DD-r2SCANH with spin-orbit coupling run on CsGaSe2-mC16 (space group C2/c) finished: theoretical band gap = 4.4 eV